Crystal & Symmetry & System & Functional & Work function Φ [eV] \\
\hline
LuRu$_3$B$_2$ & P6/mmm & (21$\bar{3}$1) slab & DFT-r2SCAN & 4.21 \\
V$_2$Fe$_4$BeSi & P4/mmm & (112) slab, no spin & DFT-PBEsol & 4.83 \\
W$_2$Ga$_2$Al$_2$Si & C2/m & (112) slab & DFT-r2SCAN & 4.48 \\
Sc$_2$Ni$_3$Si & P6$_3$/mmc & (10$\bar{1}$2) slab, no spin & DFT-r2SCAN & 3.15 \\
Mn3Sn & Pm-3m & (221) surface & DFT-r2SCAN & 4.02 \\
Mo$_2$Si & I4/mcm & (112) slab & DFT-r2SCAN & 4.16 \\
Zn$_2$Co$_3$MoS$_8$ & P$\bar{4}$3m & (100) slab, no spin & DFT-r2SCAN & 4.93 \\
CuV8O20 & P2/m & (001) surface & DFT-r2SCAN & 5.23 \\
Ta$_2$MnB$_4$ & Immm & (114) slab & DFT-r2SCAN & 4.01 \\
Nb$_3$Te & Pm$\bar{3}$n & (211) slab & DFT-r2SCAN & 3.72 \\
ScCr$_6$IrTe$_{12}$ & P$\bar{3}$1m & (10$\bar{1}$0) slab & DFT-r2SCAN & 4.92 \\
YAl$_2$Si$_2$ & P$\bar{3}$m1 & (01$\bar{1}$1) slab & DFT-r2SCAN & 3.48 \\
TiWMn2 & Fm-3m & (331) surface, no spin & DFT-r2SCAN & 4.26 \\
GaSnSb & P6$_3$/mmc & (21$\bar{3}$0) slab & r2SCAN+rVV10 & 4.68 \\
V$_4$AlC$_4$ & I4/m & (001) slab & DFT-PBEsol & 4.26 \\
FePt2Cu & P4/mmm & (103) surface & DFT-r2SCAN & 4.76 \\
Ti$_2$Fe$_3$Al & P6$_3$/mmc & (10$\bar{1}$0) slab & DFT-r2SCAN & 4.14 \\
Mn5Si3-type Cr$_5$Si$_3$ & - & (10$\bar{1}$2) slab & DFT-r2SCAN & 4.53 \\
La3MnN5 & I4/mcm & (101) surface & DFT-r2SCAN & 3.13 \\
B20 iron monogermanide & - & (201) slab & DFT-r2SCAN & 4.68 \\
Nb$_2$Mn & I4/mmm & (102) slab, no spin & DFT-r2SCAN & 3.83 \\
Mn3FeB2 & Fmm2 & (010) surface & DFT-r2SCAN & 4.94 \\
MgCoNi & Imma & (301) surface & DFT-r2SCAN & 3.76 \\
TaNb$_8$Ge & R$\bar{3}$m & (11$\bar{2}$0) slab & DFT-r2SCAN & 4.41 \\
manganese silicide (MnSi) & P4/mmm & (110) slab & DFT-r2SCAN & 4.26 \\
Hf$_2$MnAl$_3$ & R$\bar{3}$m & (11$\bar{2}$0) slab & DFT-r2SCAN & 4.29 \\
CaNbO3 & Pnma & (100) surface & DFT-r2SCAN & 2.82 \\
Ti$_3$V$_2$N$_5$ & P6$_3$/mmc & (10$\bar{1}$2) slab & DFT-r2SCAN & 3.76 \\
RuCuZn$_2$ & Cmcm & (001) slab & DFT-r2SCAN & 4.72 \\
Mn5Fe3C4 & Amm2 & (010) surface & DFT-r2SCAN & 4.45 \\
Cr$_3$TeSe$_2$ & R$\bar{3}$m & (01$\bar{1}$5) slab & r2SCAN+rVV10 & 4.12 \\
Ta9Ir2Cu & P-3c1 & (01-11) surface & DFT-r2SCAN & 3.95 \\